rev-vdW-DF2 run on reaction TiBr₄* → TiBr₃* + Br* on Al-terminated Al₃Ti(110) precovered with 3.6 CH₃CH(CH₂)CH₃ per nm², 1.4 nm² cell (remark: the layer rearranges into a higher form than its reference, and a lower one may exist) finished: stretched Ti-Br bond length in the TS geometry (bond breaking) = 3.45 Å, rigid-slab imaginary frequency at the first-order saddle point, given as a positive number = 21 cm^-1, ΔZPE‡ (forward) = -0.01 eV